First-principles data

shorted FeCAP made of (111)-oriented Pca21 Hf0.5Zr0.5O2 and Ru(0001) electrodes, 4 cation planes thick, ordered alloy, hcp Ru strained to fit the film, abrupt single-domain model, polarization counted from cubic fluorite, at the interface that the polarization points away from / r²SCAN+rVV10 (remark: not checked against measurements) / areal density of Hf(film)–Ru(electrode) contacts 15.5 per nm² / smallest interatomic separation between film-side Hf and electrode-side Ru 3.00 angstrom / average Hf(film)–Ru(electrode) contact distance 3.43 angstrom